## gaseous Sn(SH)4, name: tetrakis(sulfanyl)tin
ωB97X-D3(BJ) results
Sn–S interatomic distance (central atom to ligand): 2.369 Å
minimum bond angle θ(S–Sn–S): 103 deg
∠(S–Sn–S)_max: 113 deg

## gaseous SnS, name: tin monosulfide
ωB97X-D3(BJ) results
Sn–S interatomic distance: 2.181 Å